Compound; Space group; System; Theory; Remark; Result
Ru(0001) surface, no adsorbates or surface termination groups; -; reaction H2 → H* + H* (dissociative adsorption), 1.01 nm² cell; rev-vdW-DF2//r2SCAN+rVV10; not checked against measurements; "adsorption energy before reaction (negative if bound) -0.51 eV; energy change on going from the separated reactants to the product -1.17 eV; E(product, best site found) − E(separated reactants) -1.22 eV"
α-cristobalite SiO2(101) with 4.9 single silanols per nm²; -; "N atom (in C16H41N4Nb; bonded to H, 2 C and Nb; donating an H bond to O; N-C 1.49 Å, N-Nb 2.38 Å) of reacted Nb(NtBu)(NEt2)3 (turned into C16H41N4Nb (with H2 from the slab, on O)), coverage 0.61 per nm²"; PBEsol ΔSCF on r2SCAN+rVV10 geometries; "its lab check passed, but had no case like this; other products may be lower"; nitrogen 1s ionisation energy referred to the adsorbate-free surface's vacuum level after calibration against a single measured line 405.55 eV
diamond cubic Si; Fd-3m; Sn on Si's site next to a vacancy of Si, charge -1, spin 1/2, about C2h symmetry, nucleus: Si with 4 Si at 2.36 to 2.39 Å, 3.93 Å from the atom with the most spin, mean of 4 alike; r2SCAN on HSE06 geometries; "sensitive to the k-mesh; the isotropic part lacks core polarization"; "isotropic HFCC of ²⁹Si -10.2 MHz; anisotropic ²⁹Si hyperfine constant b (A∥ = a + 2b) -1.72 MHz"
rutile-structured TiO2 with Ti-site co-substitution of 1 La and 1 V per 8-f.u. supercell; -; lowest arrangement found, stress-free, space group P1, the ideal rutile cell's axes a ≤ b; DFT (LDA); "not checked against measurements; the rutile cell is partly reconstructed; undoped rutile TiO2 comes out much too soft; includes local shifts around the defects"; "mean Ti polar displacement along the a axis 0.037 Å; b component of the average Ti polar displacement 0.026 Å; mean polar displacement Δ_Ti along c 0.042 Å"
the gas-phase abstraction Mo(PhEt)2 + OH → Mo(cyclo[C(CHCH3)CHCHCHCHCH])(PhEt) + H2O; -; PhEt: ethylbenzene; transition-state theory with Eckart tunneling on ωB97M-V//ωB97X-D3(BJ); "not checked against measurements; in ωB97M-V at 300 °C it's limited by collisions, so only an upper bound; overstated, as the saddle lies below the reactants"; "common logarithm of the high-pressure limiting rate coefficient in cm³ molecule⁻¹ s⁻¹ at 100 °C -9.3; common logarithm of the high-pressure limiting rate coefficient in cm³ molecule⁻¹ s⁻¹ at 200 °C -9.2; common logarithm of the high-pressure limiting rate coefficient in cm³ molecule⁻¹ s⁻¹ at 300 °C -9.2; common logarithm of the high-pressure limiting rate coefficient in cm³ molecule⁻¹ s⁻¹ at 400 °C -9.1"
glassy InGaZnO4; -; "O atom (bonded to 1 Ga and 3 Zn; 3.48 Å from the defect) at an O vacancy holding one H (charge +1; as H on metal; the missing O was bonded to 3 In and 1 Zn; nearest metals Zn at 2.1 Å, In at 2.1 Å, In at 2.6 Å, In at 2.8 Å and Ga at 3.0 Å)"; DFT (r2SCAN); "not checked against measurements; a learned potential made the glass; the structure isn't a minimum in HSE06; without the cell's charged background, about 0.2 eV higher per unit of positive charge; with the core hole its sign may differ"; "O 1s BE shift (initial state only) vs. mean O BE of the defect-free film 0.29 eV; initial-state contribution to the O 1s binding energy shift, referenced to the same atom with no defect present 0.03 eV"
polar orthorhombic (Pca21) ZrO2 with Ce on 3.12% of the cation sites; -; stress-free, one quasi-random Zr31CeO64 cell; r2SCAN+rVV10; -; "cell parameter a 5.280 Å; unit-cell dimension along the b axis 5.075 Å; unit-cell edge c 5.096 Å"
SiClOCH3(a) → CH3O(a) + SiCl(a) at the Si-terminated NbSi2(10-12) surface; -; -; RPBE//rev-vdW-DF2; not checked against measurements; reaction energy for separately adsorbed reactants and products -0.61 eV
amorphous In-Ga mixed oxide with a molar In-to-Ga ratio of 1:2; -; O atom (bonded to 3 Ga at 1.87 to 1.99 Å), defect-free, quenched sample 2; LAK on r2SCAN geometries; "such values missed their lab check; a learned potential made the glass"; electric quadrupole coupling constant C_Q of the O-17 nucleus 3.50 MHz
Y on Mo's site in free-standing monolayer 2H-MoTe2; -; -; r2SCAN+rVV10; "a lower bound, as the guest's own compounds aren't counted; not checked against measurements"; "formation energy of the neutral defect (Mo-rich, Y from hcp Y) -0.78 eV; formation energy of the neutral defect (Te-rich, Y from hcp Y) -1.44 eV"
gas-phase dissociative ionization e⁻ + GaMe3(SMe2) → GaMe3⁺ + Me2S + 2 e⁻; -; -; r2SCAN-D4//ωB97X-D3(BJ); not checked against measurements; thermodynamic energy threshold E_thr at 0 K 8.95 eV
amorphous phase of In-Ga-Zn-O with 1:1:2 cation stoichiometry; -; "O atom (bonded to 1 In and 3 Zn; 3.91 Å from the defect) at an O vacancy holding two H (charge +2; as one H on metal and a hydroxyl; the missing O was bonded to 2 In and 2 Zn; nearest metals In at 2.0 Å, Zn at 2.5 Å, In at 2.8 Å, Zn at 3.1 Å and Zn at 3.5 Å)"; DFT (r2SCAN); "not checked against measurements; a learned potential made the glass; without the cell's charged background, about 0.2 eV higher per unit of positive charge; with the core hole its sign may differ"; "O 1s BE shift (initial state only) vs. mean O BE of the defect-free film -0.01 eV; initial-state contribution to the O 1s binding energy shift, referenced to the same atom with no defect present 0.04 eV"